Simulation summary

## NaPaO₃ (space group R3̄, rhombohedral)
r2SCAN+rVV10 results
total magnetic moment per atom: 0.00 μB per atom

## (101) FeCoP₂ surface (space group Pmn2₁, orthorhombic)
RPBE results
H adsorption energy (RPBE): -0.12 eV

## (111̄) Cu₂GeI₄ surface (space group P2/m, monoclinic)
optB86b-vdW results
E_surf: 0.24 J/m2

## Cd2(PO4)(OH) (space group P-1)
r2SCAN+rVV10 results
energy relative to competing phases: 26 meV atom⁻¹

## MgMo₄B₄ (space group P4̄m2, tetragonal)
r2SCAN+rVV10 results
total magnetic moment per atom: 0.00 μB per atom

## magnesium-doped GaP with a dopant concentration of 1.5×10¹³ cm⁻³ under an applied strain of +0.5%
effective-mass theory with HSE06 parameters and dopant level results
remark: the next with an even envelope
energy separation to the next level: 28.8 meV

## HfSiTe (space group Cmcm)
DFT (PBE) results
formation energy per atom: -0.71 eV/atom

## RhF₃ (space group R3̄c, rhombohedral)
r2SCAN+rVV10 results
formation energy per atom: -1.83 eV/atom
expt.: formation enthalpy = -143.6 kcal/mol (298 K)

## HfO2: polar orthorhombic HfO2 with 1 N, 1 Ti and 1 H added, and 1 Hf and 2 O removed, in charge state +2, structure 1f8fb3
DFT (r2SCAN) results
E − E_initial: -0.92 eV

## Li2CaGeO4 (space group I-42m)
DFT (r2SCAN) results
crystallographic density D_x: 3.66 g/cm^3
energy relative to competing phases: -15 meV atom⁻¹
atomization energy per atom: 5.01 eV/atom

## AgCuZnCl4 (space group Pc)
DFT (r2SCAN) results
crystallographic density D_x: 3.69 g/cm^3
atomization energy per atom: 2.82 eV/atom

## HfTaN₂ (space group R3̄m, rhombohedral)
DFT (r2SCAN) results
formation energy per atom: -1.44 eV/atom

## (111)-oriented silicon with 66.7% H and 33.3% Br surface coverage
VASP (HSE06) results
electron affinity (EA): 4.34 eV

## AsF5 (space group P63/mmc)
optB86b-vdW results
crystallographic density D_x: 3.16 g/cm^3

## Ba2Sc3Rh9 (space group Immm), (001) surface
DFT (r2SCAN) results
E_surf: 0.17 J/m2

## (010) LuGe surface (space group Cmcm, orthorhombic)
DFT (PBE) results
E_surf: 1.03 J/m2